{"formula": "Y3Sc2Sb3", "sg": "P63/mcm", "case": "La substituting for Y, 16.7% La", "xc": "PBEsol", "density of states within about 0.4 eV of the Fermi level [states/eV per atom]": 0.866}
{"formula": "Sc3Se", "sg": "P1", "case": "neutral V_Sc defect (13-fold site), 32-atom cell", "xc": "r²SCAN+SOC", "density of states within about 0.4 eV of the Fermi level [states/eV per atom]": 1.078}
{"formula": "6H-BaFeO3", "case": "Mn_Fe defect (site 2 of 2), 1 in 6", "xc": "r²SCAN", "density of states within about 0.4 eV of the Fermi level [states/eV per atom]": 0.171, "spin polarisation near the Fermi level [%]": -87.71, "net spin moment of the cell [μB]": 21, "largest spin moment on one atom [μB]": 3.842}
{"formula": "Mg7TiH16", "sg": "Fm-3m", "case": "neutral Mg vacancy (site 2 of 2), 24-atom cell", "xc": "r²SCAN", "density of states within about 0.4 eV of the Fermi level [states/eV per atom]": 0.114, "net spin moment of the cell [μB]": 0.819, "largest spin moment on one atom [μB]": 0.485}
{"formula": "Co3Pd2", "sg": "P6_3/mmc", "case": "In_Pd defect, 25% In", "xc": "r²SCAN", "density of states within about 0.4 eV of the Fermi level [states/eV per atom]": 0.787, "spin polarisation near the Fermi level [%]": -64.02, "net spin moment of the cell [μB]": 12.57, "largest spin moment on one atom [μB]": 2.165}
{"formula": "Sc6As2S", "sg": "C2/m", "xc": "AM05", "density of states within about 0.4 eV of the Fermi level [states/eV per atom]": 0.961}
{"formula": "Sr3Ta4O12", "sg": "Im-3", "case": "Zr_Sr defect, 1 in 6", "xc": "vdW-DF2", "density of states within about 0.4 eV of the Fermi level [states/eV per atom]": 0.288}
{"formula": "Mg2CuGa8", "sg": "Cmmm", "case": "Sn_Ga defect (site 2 of 3), 1 in 24", "xc": "HSE06", "density of states within about 0.4 eV of the Fermi level [states/eV per atom]": 0.317}